Simulation summary

K3Na3Nb8P5O35 [R32], N substituting for O (site 6 of 7), 1 in 35
functional: LDA
remark: doubtful: it includes the strain energy of another functional's geometry
substitution energy: 3.13 eV

Pb3CdSn2Se6 [P1], Li substituting for Pb (site 1 of 3), 1 in 6
functional: PBEsol
substitution energy: -0.71 eV